We ran RPBE ΔSCF on r2SCAN+rVV10 geometries on a C atom (bonded to 3 H and C) of intact adsorbed MeCHO on clean W(110) surface (adsorbate coverage of 0.88 per nm²) (remark: its lab check passed, but had no case like this) and found that its C 1s core-level binding energy relative to EF (calibrated against one experimental peak) is 284.80 eV. We ran ωB97M-V//r2SCAN+rVV10 on the reaction O-H* + Hf(OtBu)4 → O-Hf(OtBu)3* + tBuOH (Hf(OtBu)4 = tetrakis(tert-butoxo)hafnium) at a full inhibitor layer of butanethiol (bound by BuSH + OH* → C4H9S* + H2O; 3.3 per nm²), less one molecule per cell, on amorphous HfO2 with 6.7×10¹⁴ OH/cm² (lateral cell area: 1.19 nm²) (remark: not checked against measurements; one patch of a glass that a learned potential made; the separated products may be too high) and found that its energy of the separated products relative to the separated reactants is -0.93 eV.